Calculated properties

ωB97M-V without VV10//ωB97X-D3(BJ) run on gaseous [InCl3]2, name: indium trichloride dimer finished: dipole moment = 0.00 D
scalar-relativistic r2SCAN run on an isolated pair of neutral K and Cd atoms, lowest electronic state found, positive if the Cd end is positive finished: permanent dipole moment (PDM) at R = 0.6 Å = -3.80 D, permanent dipole moment (PDM) at R = 0.7 Å = -1.65 D, permanent dipole moment (PDM) at R = 0.8 Å = -1.68 D, permanent dipole moment (PDM) at R = 0.9 Å = -2.41 D, permanent dipole moment (PDM) at R = 1 Å = -3.37 D, permanent dipole moment (PDM) at R = 1.1 Å = -4.33 D
PBE0-D3(BJ) run on gaseous Y(EtCp)3 finished: dipole moment = 0.98 D, HOMO energy level = -5.44 eV, calculated frontier orbital energy gap = 4.29 eV, ZPE = 1104.5 kJ/mol, standard molar entropy at 298 K = 660 J/(mol K), strongest IR band position (harmonic) = 786 1/cm
PBE0-D3(BJ) run on gaseous SiH3(NH2) finished: dipole moment = 1.26 D, HOMO energy level = -7.46 eV, calculated frontier orbital energy gap = 7.09 eV, ZPE = 131.9 kJ/mol, standard molar entropy at 298 K = 264 J/(mol K), strongest IR band position (harmonic) = 978 1/cm
PBE0-D3(BJ) run on gaseous [YI3]2 finished: dipole moment = 3.35 D, HOMO energy level = -7.27 eV, calculated frontier orbital energy gap = 4.08 eV, ZPE = 10.8 kJ/mol, standard molar entropy at 298 K = 599 J/(mol K), strongest IR band position (harmonic) = 207 1/cm
scalar-relativistic r2SCAN run on isolated system of one neutral sodium atom and one neutral niobium atom, lowest electronic state found, positive when Nb carries the partial positive charge finished: permanent dipole moment (PDM) at R = 1.8 Å = -0.10 D, permanent dipole moment (PDM) at R = 2 Å = -2.83 D, permanent dipole moment (PDM) at R = 2.2 Å = -2.89 D, permanent dipole moment (PDM) at R = 2.4 Å = -3.07 D, permanent dipole moment (PDM) at R = 2.6 Å = -1.67 D
scalar-relativistic r2SCAN run on isolated system of one neutral arsenic atom and one neutral yttrium atom, lowest electronic state found, positive when Y carries the partial positive charge finished: permanent dipole moment (PDM) at R = 0.7 Å = 3.36 D, permanent dipole moment (PDM) at R = 0.8 Å = 3.58 D, permanent dipole moment (PDM) at R = 0.9 Å = 3.64 D, permanent dipole moment (PDM) at R = 1 Å = 3.58 D, permanent dipole moment (PDM) at R = 1.1 Å = 3.46 D, permanent dipole moment (PDM) at R = 1.2 Å = 1.12 D
scalar-relativistic r2SCAN run on isolated system of one neutral helium atom and one neutral iron atom, lowest electronic state found, positive when Fe carries the partial positive charge finished: permanent dipole moment (PDM) at R = 2 Å = -1.63 D, permanent dipole moment (PDM) at R = 2.2 Å = -1.28 D, permanent dipole moment (PDM) at R = 2.4 Å = -0.97 D, permanent dipole moment (PDM) at R = 2.6 Å = -0.71 D, permanent dipole moment (PDM) at R = 2.8 Å = -0.52 D, permanent dipole moment (PDM) at R = 3 Å = -0.37 D
ωB97M-V without VV10//ωB97X-D3(BJ) run on gaseous COCl2, name: carbonyl chloride finished: dipole moment = 1.33 D
ωB97M-V without VV10//ωB97X-D3(BJ) run on gaseous Mo(MeCp)2, name: bis(methylcyclopentadienyl)molybdenum finished: dipole moment = 0.94 D
rev-vdW-DF2 run on gaseous Sn3(Me)6S3, from the crystal with space group P43212, 4 formula units per primitive cell finished: dipole moment = 1.50 D, d_avg(Sn–S) = 2.438 Å, d_avg(Sn–C) = 2.159 Å
ωB97M-V without VV10//ωB97X-D3(BJ) run on gaseous TaCl4(OCH2CF3), name: tetrachloro(2,2,2-trifluoroethoxo)tantalum finished: dipole moment = 2.51 D